Calculated properties

| Compound | Space group | Functional | Result |
|---|---|---|---|
| orthorhombic Na5CoF8 | Cmmm | r2SCAN+U | m*_DOS (electrons) 12 m₀; N_c at 300 K 9.8e+20 per cm³; splitting between the lowest CB and the next like-spin CB 0.11 eV; spin splitting between the conduction band edges 4.16 eV; hole effective mass m_p* 32 m₀; effective hole mass for density of states calculations 13 m₀ |
| triclinic MgMo3S4 | P-1 | DFT-r2SCAN | m*_DOS (electrons) 1.9 m₀; N_c at 300 K 6.8e+19 per cm³; energy offset of the second conduction band from the first 0.25 eV; hole effective mass m_p* 1.8 m₀; effective hole mass for density of states calculations 3.0 m₀; effective density of states in the valence band at 300 K 1.3e+20 per cm³ |
| trigonal SrCa2Bi2 | P-3m1 | r2SCAN+rVV10 | m*_DOS (electrons) 1.5 m₀; N_c at 300 K 4.7e+19 per cm³; energy offset of the second conduction band from the first 0.66 eV; hole effective mass m_p* 0.51 m₀; effective hole mass for density of states calculations 0.90 m₀; effective density of states in the valence band at 300 K 2.1e+19 per cm³ |
| tetragonal MgMnSe2 | P-4m2 | r2SCAN+rVV10 | m*_DOS (electrons) 1.1 m₀; N_c at 300 K 2.7e+19 per cm³; splitting between the lowest CB and the next like-spin CB 0.03 eV; hole effective mass m_p* 3.4 m₀; effective hole mass for density of states calculations 8.8 m₀; effective density of states in the valence band at 300 K 6.6e+20 per cm³ |
| La2Mg3SiP6 | Pnma | DFT-r2SCAN | m*_DOS (electrons) 1.4 m₀; N_c at 300 K 4.1e+19 per cm³; energy offset of the second conduction band from the first 0.00 eV; hole effective mass m_p* 1.2 m₀; effective hole mass for density of states calculations 3.7 m₀; effective density of states in the valence band at 300 K 1.8e+20 per cm³ |
| MgPb2As2 | Cmc21 | r2SCAN+rVV10 | m*_DOS (electrons) 0.83 m₀; N_c at 300 K 1.9e+19 per cm³; energy offset of the second conduction band from the first 0.26 eV; hole effective mass m_p* 0.35 m₀; effective hole mass for density of states calculations 1.2 m₀; effective density of states in the valence band at 300 K 3.4e+19 per cm³ |
| GaF2 | C2/c | DFT-r2SCAN | m*_DOS (electrons) 0.58 m₀; N_c at 300 K 1.1e+19 per cm³; energy offset of the second conduction band from the first 1.25 eV; hole effective mass m_p* 1.8 m₀; effective hole mass for density of states calculations 2.5 m₀; effective density of states in the valence band at 300 K 1e+20 per cm³ |
| Rb2CdThS4 | P2/m | r2SCAN+rVV10 | m*_DOS (electrons) 0.99 m₀; N_c at 300 K 2.5e+19 per cm³; energy offset of the second conduction band from the first 0.21 eV; hole effective mass m_p* 1.1 m₀; effective hole mass for density of states calculations 1.6 m₀; effective density of states in the valence band at 300 K 5.1e+19 per cm³ |
| tetragonal Pb2TiVO6 | I4mm | r2SCAN+U | m*_DOS (electrons) 9.7 m₀; N_c at 300 K 7.6e+20 per cm³; splitting between the lowest CB and the next like-spin CB 0.00 eV; hole effective mass m_p* 6.7 m₀; effective hole mass for density of states calculations 9.9 m₀; effective density of states in the valence band at 300 K 7.8e+20 per cm³ |
| rhombohedral Na3Tl3HgCl8 | R-3m | r2SCAN+rVV10 | m*_DOS (electrons) 1.1 m₀; N_c at 300 K 3e+19 per cm³; energy offset of the second conduction band from the first 0.46 eV; hole effective mass m_p* 1.1 m₀; effective hole mass for density of states calculations 1.7 m₀; effective density of states in the valence band at 300 K 5.6e+19 per cm³ |
| Zn2FeRh3O8 | R-3m | r2SCAN+U | m*_DOS (electrons) 11 m₀; N_c at 300 K 8.7e+20 per cm³; splitting between the lowest CB and the next like-spin CB 0.00 eV; hole effective mass m_p* 2.6 m₀; effective hole mass for density of states calculations 2.8 m₀; effective density of states in the valence band at 300 K 1.2e+20 per cm³ |
| monoclinic LaAcCrN4 | P21/m | DFT-r2SCAN | m*_DOS (electrons) 2.7 m₀; N_c at 300 K 1.1e+20 per cm³; energy offset of the second conduction band from the first 0.40 eV; hole effective mass m_p* 5.2 m₀; effective hole mass for density of states calculations 11 m₀; effective density of states in the valence band at 300 K 9.4e+20 per cm³ |